PBE0@PBE gives the (001) surface of rock-salt AgCl (space group Fm-3m) (16.3 Å film) an electron affinity of 3.82 eV. Experimentally, AgCl (Fm-3m) has an electron affinity of 3 eV.
DFT-PBEsol predicts that the (110) surface of CdZn2O3 (space group I4/mmm) (9.0 Å film) has an electron affinity of 4.68 eV.
rVV10 predicts that a freestanding sheet of AsSe2 (space group No. 5) (N = 2 layers) (remark: doubtful) has an electron affinity of 4.06 eV.
DFT-PBEsol predicts that the (11-20) surface of RbZnP (space group P63/mmc) (4.1 Å film) has an electron affinity of 1.67 eV.
HSE12 predicts that a freestanding sheet of ordered InTe0.5S0.5 (remark: doubtful) has an electron affinity of 4.37 eV.
DFT (r2SCAN) predicts that a (100)-oriented ordered Mg0.4Cd0.4Hg0.2Te surface (space group No. 44) (film thickness 6.9 Å) has an electron affinity of 3.52 eV.
HISS predicts that a freestanding sheet of SiBiTe3 has an electron affinity of 3.71 eV.
DFT-PBEsol predicts that a (11-20) slab of cesium rubidium oxide CsRbO (space group No. 160) (film thickness 4.1 Å) has an electron affinity of 1.24 eV.